Calculated properties

compound  system  functional  shortest Co-Al distance from the solute [Å]  shortest Co-Sc distance from the solute [Å]  Hirshfeld magnetic moment of the Co solute [μB]  Voronoi volume of the Co solute [Å³]
Co substituting for Al at the Σ5 (310)[001] symmetric tilt grain boundary in L1_2-Al3Sc  lowest-energy site, one solute atom per 1.06 nm²  DFT-r2SCAN  2.38  3.23  0.00  14.6